Sm2OS2 (space group P21/c, no. 14) was studied in DFT (r2SCAN), where its wavenumber ν̃ of the most intense IR line equals 421 1/cm, its integrated intensity of the strongest infrared absorption band equals 441 km/mol, its infrared intensity sum equals 3404 km/mol and its largest ω_LO among the polar modes equals 481 1/cm.